DFT results

Q: What does DD-PBE0 on r2SCAN geometries give for an extra Li atom in amorphous Zn2SiO4 (charge +1, Fermi level at mid-gap, mean over cells' lowest sites) (remark: not checked against measurements; a learned potential made the glass)?
A: The solution energy (against a free Li atom) is -4.72 eV.

Q: What does RPBE on r2SCAN geometries give for an Ag-on-N substitution in Ta4N5 (space group No. 87) (lowest-energy inequivalent site) (remark: not checked against measurements)?
A: The solution energy (against bulk Ag and N2) is 4.54 eV.

Task: estimate the HSE06 on r2SCAN geometries result for an isolated Ca atom dissolved in a-SiOₓ of composition x = 1.5 (charge state +1, EF at midgap, averaged over the lowest-energy site of each cell) (remark: not checked against measurements; the glass is a bond-switching model; the glass settled further in some cells).
Answer: solution energy (against a free Ca atom) -1.93 eV

Task: estimate the r²SCAN result for an Co atom dissolved interstitially in amorphous HfO2 (charge state +1, EF at midgap, averaged over the lowest-energy site of each cell) (remark: not checked against measurements; a learned potential made the glass).
Answer: solution energy (against bulk Co) 1.06 eV and solution energy (against a free Co atom) -3.57 eV

Q: What does RPBE on r2SCAN geometries give for Y_Ni in nickel monosilicide (NiSi) (space group Pnma, orthorhombic) (remark: not checked against measurements)?
A: The solution energy (against bulk Y and bulk Ni) is 3.15 eV.

Task: estimate the rev-vdW-DF2 on r2SCAN+rVV10 geometries result for one Ne atom in amorphous-phase HfO2 (deepest energy well in a single cell, centered 2.33 Å from the closest atom of the undisturbed matrix, with a closest contact of 2.44 Å between Ne and O) (remark: not checked against measurements; a learned potential made the glass; bonds of the glass change; a structure isn't fully relaxed).
Answer: solution energy (from the free gas, negative if bound) 0.55 eV

Q: What does PBEsol on r2SCAN geometries give for an Co atom dissolved interstitially in amorphous TiO2 (charge state +3, EF at midgap, averaged over the lowest-energy site of each cell) (remark: not checked against measurements; a learned potential made the glass)?
A: The solution energy (against bulk Co) is -0.49 eV and the solution energy (against a free Co atom) is -6.32 eV.

Q: What does r2SCAN on r2SCAN+rVV10 geometries give for one CH4 molecule in hydrogenated amorphous SiCN with 39 atomic percent hydrogen (simulated as Si36N22C28H54) (lowest-energy solute site in one amorphous cell, centred 2.88 Å from the nearest atom of the solute-free host, minimum solute–host separation r(H–H) = 2.37 Å) (remark: not checked against measurements; the glass is a bond-switching model)?
A: The solution energy (from the free gas, negative if bound) is -0.11 eV.

Q: What does PBEsol on r2SCAN geometries give for W_i in titanium silicon carbide (Ti3SiC2) (space group P6_3/mmc, hexagonal) (remark: not checked against measurements)?
A: The solution energy (against bulk W) is 2.82 eV.

Q: What does PBEsol on r2SCAN geometries give for Ge_Al in nickel monoaluminide (NiAl) (space group Pm-3m, cubic) (rich limits from the elemental reference phases or the onset of spontaneous vacancy formation, neglecting secondary compound phases) (remark: not checked against measurements)?
A: The solution energy (Ni-rich, Ge from bulk Ge) is -0.47 eV and the solution energy (Al-rich, Ge from bulk Ge) is 0.65 eV.

Q: What does r²SCAN give for an interstitial Mo atom in fluorinated silicate glass (SiOF) containing 7% F (charge state +3, EF at midgap, averaged over the lowest-energy site of each cell) (remark: not checked against measurements; the glass is a bond-switching model)?
A: The solution energy (against bulk Mo) is 8.52 eV and the solution energy (against a free Mo atom) is 2.90 eV.

Task: estimate the r2SCAN+rVV10 result for one CO molecule in amorphous-phase SiO2 (deepest energy well in a single cell, centered 3.34 Å from the closest atom of the undisturbed matrix, with a closest contact of 3.23 Å between C and O) (remark: not checked against measurements; a learned potential made the glass).
Answer: solution energy (from the free gas, negative if bound) -0.34 eV and zero-point correction to the solution energy 0.02 eV

Q: What does r2SCAN on r2SCAN+rVV10 geometries give for one N2 molecule in borophosphosilicate glass with three B and two P to 14 Si (modelled as Si28B6P4O75) (at one cell's lowest site, centred 3.05 Å from the nearest atom of the undisturbed glass, closest contact N to O 2.91 Å) (remark: not checked against measurements; the glass is a bond-switching model)?
A: The solution energy (from the free gas, negative if bound) is 0.00 eV.

Task: estimate the PBEsol on r2SCAN geometries result for interstitial Ni in MoSi2 (space group I4/mmm) (remark: not checked against measurements; may not be converged with the cell's size).
Answer: solution energy (against bulk Ni) 1.70 eV

Q: What does DD-PBE0 on r2SCAN geometries give for an Ru atom dissolved interstitially in amorphous Al3O3N (charge state -1, EF at midgap, averaged over the lowest-energy site of each cell) (remark: not checked against measurements; a learned potential made the glass)?
A: The solution energy (against a free Ru atom) is 0.26 eV.

Task: estimate the r²SCAN result for F_i in platinum (Pt) (space group Fm-3m, cubic) (energetically preferred site, F with 4 neighboring Pt, referenced to F2 gas) (remark: not checked against measurements; run without spin, though r2SCAN would give the crystal moments).
Answer: solution energy (without zero-point energy) 2.29 eV and solution energy (with zero-point energy) 2.32 eV

Task: estimate the PBE0-D3(BJ) on r2SCAN+rVV10 geometries result for one CO molecule in OSG (SiCOH) with two methyl groups per three Si atoms (modeled as Si27C18O45H54) (deepest energy well in a single cell, centered 3.08 Å from the closest atom of the undisturbed matrix, with a closest contact of 2.95 Å between O and H) (remark: not checked against measurements; the glass is a bond-switching model).
Answer: solution energy (from the free gas, negative if bound) -0.24 eV

Task: estimate the rev-vdW-DF2 on r2SCAN+rVV10 geometries result for one NO molecule in hydrogenated amorphous SiCN with 21 atomic percent hydrogen (simulated as Si46N32C26H28) (deepest energy well in a single cell, centered 2.41 Å from the closest atom of the undisturbed matrix, with a closest contact of 2.35 Å between O and H) (remark: not checked against measurements; the glass is a bond-switching model; the search can miss sites where the gas takes an electron or reacts; for the intact gas, which may also react with the glass).
Answer: solution energy (from the free gas, negative if bound) -0.35 eV

Task: estimate the r2SCAN+rVV10 on r2SCAN geometries result for an extra Mg atom in amorphous Si3N4 (charge +2, Fermi level at mid-gap, mean over cells' lowest sites) (remark: not checked against measurements; a learned potential made the glass; the guest binds to a flaw of the glass in some cells).
Answer: solution energy (against bulk Mg) -0.47 eV and solution energy (against a free Mg atom) -2.29 eV

Q: What does optB86b-vdW on r2SCAN geometries give for Pt_Ti in titanium nitride (TiN) (space group Fm-3m, cubic) (rich limits from the elemental reference phases or the onset of spontaneous vacancy formation, neglecting secondary compound phases) (remark: not checked against measurements)?
A: The solution energy (Ti-rich, Pt from bulk Pt) is 6.53 eV and the solution energy (N-rich, Pt from bulk Pt) is 4.02 eV.

Q: What does PBEsol on r2SCAN geometries give for an additional Cd atom in organosilicate glass (SiCOH) with a 25% fraction of CH2 bridging groups (charge state +1, EF at midgap, averaged over the lowest-energy site of each cell) (remark: not checked against measurements; the glass is a bond-switching model)?
A: The solution energy (against bulk Cd) is 2.55 eV and the solution energy (against a free Cd atom) is 1.35 eV.

Q: What does PBEsol on rescaled r2SCAN geometries give for C trapped at a vacancy of Pt in PtAl2 (space group Fm-3m) (C next to 8 Al, including the vacancy's formation, C taken from CH4 with release of H2, removed Pt referred to the pure element) (remark: not checked against measurements)?
A: The solution energy (without zero-point energy) is 5.01 eV and the solution energy (with zero-point energy from r2SCAN) is 4.39 eV.

Q: What does RPBE on r2SCAN geometries give for La_Si in tungsten disilicide (WSi2) (space group I4/mmm, tetragonal) (rich limits from the elemental reference phases or the onset of spontaneous vacancy formation, neglecting secondary compound phases) (remark: not checked against measurements; may not be converged with the cell's size)?
A: The solution energy (W-rich, La from bulk La) is 5.03 eV and the solution energy (Si-rich, La from bulk La) is 5.48 eV.

Q: What does r2SCAN+rVV10 give for one Kr atom in amorphous SiO2 with one OH group to six Si (modelled as Si36O75H6) (at one cell's lowest site, centred 3.16 Å from the nearest atom of the undisturbed glass, closest contact Kr to O 3.23 Å) (remark: not checked against measurements; the glass is a bond-switching model)?
A: The solution energy (from the free gas, negative if bound) is -0.23 eV and the zero-point correction to the solution energy is 0.01 eV.